Computed values

According to rigid-ion Morse (force field), ordered Ge0.25Si0.75O2 (C2) ((001) plane strained biaxially by +3%) has a ΔE vs. the undeformed cell of 2.345 meV/atom and a mean biaxial stress (tension positive) of 0.593 GPa.